| crystal | space group | system | theory | d$_{min}$(Al–N) at peak stress (neighbor pairs of the unstrained lattice) [angstrom] | largest separation of initially neighbouring aluminum and nitrogen atoms at the highest stress reached [angstrom] |
|---|---|---|---|---|---|
| aluminum nitride | No. 186 | wurtzite phase, sheared on the (0001) plane in the [1$\bar{1}$00] direction at a fixed pressure of −2 GPa, remaining stresses relaxed, stress and strain measured from the hydrostatically loaded crystal | DFT-r2SCAN | 1.86 | 1.99 |